DFT results

Crystal  Case  Functional  Remark  Electric quadrupole coupling constant C_Q of the O-17 nucleus [MHz]
glassy InGaZnO4  O atom (bonded to 2 In and 2 Zn; 3.32 Å from the defect) at interstitial H (charge +1; as a hydroxyl; nearest metals Ga at 2.4 Å, Ga at 2.5 Å, Zn at 2.7 Å, Ga at 3.0 Å and Ga at 3.1 Å)  LAK on r²SCAN geometries  such values missed their lab check; a learned potential made the glass  2.22